DFT results

formula	functional	remark	result
film of AlF3(01-12) on BaSnF6(01-12), fit 2	r2SCAN+rVV10	-	work of separation 1.12 J/m²; shortest distance across 1.73 Å; interface dipole 2.51 eV
film of Mo(110) on NiAl(110)	r2SCAN+rVV10	-	work of separation 4.29 J/m²; shortest distance across 2.58 Å; contact potential -0.418 eV
Fm-3m NiO(100) on Fm-3m CrN(100)	r2SCAN+rVV10	-	work of separation 3.30 J/m²; shortest distance across 2.07 Å; interface dipole -0.457 eV
film of MgTiO3(0001) on rhombohedral Ga2O3(0001)	r2SCAN+rVV10	-	work of separation 2.81 J/m²; shortest distance across 2.07 Å; interface dipole -2.11 eV
Ni(001) on a SnO2(100) (rutile structure) substrate	r2SCAN+rVV10	this method failed a lab check: a work of adhesion's change between two substrates	work of separation 2.13 J/m²; work of adhesion (at most twice the metal's surface energy) 2.13 J/m²; contact angle 106 degrees
P63/mmc BN(0001) on P-3m1 MgBr2(0001)	r2SCAN+rVV10	-	work of separation 0.257 J/m²; shortest distance across 3.49 Å; interface dipole -0.0665 eV
P63/mmc NiSb(10-10) on Fm-3m CoSi2(110)	r2SCAN+rVV10	-	work of separation 1.86 J/m²; shortest distance across 2.31 Å; contact potential -0.242 eV
film of Al(111) on GaPO4(10-12), fit 2	r2SCAN+rVV10	this method failed a lab check: work of separation	work of separation 1.68 J/m²